Crystal	Space group	System	Theory	Remark	Result
diamond cubic Si	Fd-3m	In on Si's site next to interstitial Co, charge 0, spin 1, about C3v symmetry, nucleus: Co with 9 Si at 2.46 to 2.80 Å and 1 In at 2.57 Å, part of the defect and with the most spin	HSE06	not checked against measurements	⁵⁹Co nuclear quadrupole coupling constant 9.93 MHz; asymmetry parameter η 0.00
amorphous Al2O3 surface at a coverage of 7.2 OH per nm²	-	C atom (in C12H31MoN4; bonded to 3 H and N; C-N 1.46 Å; one of 3 alike) of reacted Mo(NtBu)2(NMe2)2 (turned into C12H31MoN4 (with H from the slab, on O)), coverage 0.45 per nm²	r2SCAN ΔSCF on r2SCAN+rVV10 geometries	not checked against measurements; one small patch, and a learned potential made the glass; the surface is metastable, as it has a lower form; other products may be lower	core-level C 1s binding-energy shift relative to C bonded to 3 H and N in gaseous Mo(NtBu)2(NMe2)2 -0.16 eV; initial-state part of the C 1s shift (relative to C bonded to 3 H and N in gaseous Mo(NtBu)2(NMe2)2) 0.65 eV; final-state (screening) part of the C 1s shift (relative to C bonded to 3 H and N in gaseous Mo(NtBu)2(NMe2)2) -0.81 eV
columbium	Im-3m	Sc diffusion via vacancies, on Nb's site, paired with a vacancy of Nb	r²SCAN	not checked against measurements	migration barrier in all three dimensions 0.67 eV; E_saddle,max (solute hops) − E_min (solute–vacancy pair) 0.26 eV; binding energy of the solute–vacancy pair (positive values mean binding) 0.50 eV
hydroxylated monoclinic ZrO2(-111) surface (4.5 bridging OH/nm²)	-	N atom (bonded to 2 C and Ti, and to Zr of the surface; N-C 1.47 Å, N-Ti 2.05 Å, N-surface Zr 2.38 Å) of intact adsorbed Ti(NMe2)4, coverage 0.75 per nm²	r2SCAN+rVV10	a bond of the surface opens	height above the topmost non-hydrogen atom of the adsorbate-free surface 0.9 Å
wurtzite ZnO(10-10) fluorinated to 11.9 F/nm²	-	surface Zn atom (bonded to 3 F and O, and to Cl of the adsorbate; 1.4 Å below the adsorbate-free surface's top heavy atom) beside reacted AlCl3 (split into AlCl2 (on F and O) and Cl (on Zn)), coverage 0.75 per nm²	r2SCAN ΔSCF on r2SCAN+rVV10 geometries	its lab check passed, but had no case like this; the surface is metastable, as it has a lower form; its calibration, in a metal, may not carry over; other products may be lower	Zn 2p3/2 binding energy (referenced to the vacuum level of the adsorbate-free surface, calibrated to one measured line) 1028.64 eV
SiO2(101) surface in the α-cristobalite phase with a silanol number of 4.9 OH/nm² (single silanols)	-	etch step (*O)SiF3 + HCl(g) + H2O(g) → *OH + H2O(g) + SiClF3(g) (HCl breaking the last Si-O back bond, with H2O as the proton's relay; once the site has reacted with 2 HF), 1.63 nm² cell	r2SCAN+rVV10	-	slab HOMO energy vs. vacuum before the reaction step -8.26 eV; position of the slab's lowest empty level prior to reaction, with the vacuum level set to zero -1.62 eV; E_HOMO of the reacted slab (E_vac = 0, any gas product removed) -8.31 eV; bottom of the slab's unoccupied states relative to vacuum at the end of the step, with any evolved gas removed -1.79 eV
HCHO* → HCO* + H* on Ru(0001) precovered with 2.9 tmm nm⁻²	-	1.02 nm² cell, tmm: trimethylenemethane	optB88-vdW//rev-vdW-DF2	the same calculation in rev-vdW-DF2 missed its lab check on clean surfaces' barriers; any barrier to entering the layer is left out	transition-state energy relative to the gas-phase reactant -0.75 eV
an O vacancy with added F near the interface of monoclinic HfO2(001) on amorphous SiO2	-	2.0 Å into the amorphous SiO2 from interface 1	HSE06	one site in one model; a nearby site is lower; a lower state of another sort isn't counted; the passivant doesn't stay bonded at the defect; not checked against measurements	E_b(F) at constant q = 0 (vs. free F atom, E_b > 0 means bound) 5.30 eV
SnF4 surface with (001) orientation	-	reaction Sn* + 4 F* + 2 Zn(C2H5)2(g) → Sn vacancy + SnF2(C2H5)2(g) + 2 ZnF(C2H5)(g) at a top Sn atom (originally bonded to 6 F), 1.65 nm² cell	ωB97M-V//r2SCAN+rVV10	r2SCAN+rVV10 missed its lab check on which materials etch	net reaction energy per atom removed 2.70 eV
wurtzite BeO	P63mc	interstitial Li, in the lowest form on its migration path	r²SCAN	not checked against measurements	Ω_rel for q = +1 with E_F at the valence-band maximum 5.1 Å3; ΔV_rel (q = +1, E_F = E_C) 13.0 Å3
amorphous Ga-Zn mixed oxide with a molar Ga-to-Zn ratio of 1:1	-	Zn atom (bonded to 4 O; to 3 O without the defect; 3.39 Å from the defect) at interstitial H (charge +1; as a hydroxyl; nearest metals Zn at 2.3 Å, Ga at 2.6 Å, Ga at 2.6 Å, Zn at 2.6 Å and Zn at 2.7 Å)	r²SCAN	not checked against measurements; a learned potential made the glass; without the cell's charged background, about 0.2 eV higher per unit of positive charge; with the core hole its sign may differ	Zn 1s binding energy shift in the initial-state approximation, relative to the Zn mean in the pristine film 0.42 eV; initial-state Zn 1s core-level binding energy shift relative to the same atom in the defect-free structure -0.16 eV
aqueous conversion of [TiCl2(OH)3(H2O)]²⁻ (distorted octahedral, doublet) to [TiCl2(OH)3]²⁻ (trigonal bipyramidal, doublet)	-	balanced by liquid water	LC-ωPBE-D3(BJ)/SMD//B3LYP-D4 with no outer waters	not checked against measurements	standard Gibbs energy difference (products − reactants) at 25 °C -15.8 kJ mol⁻¹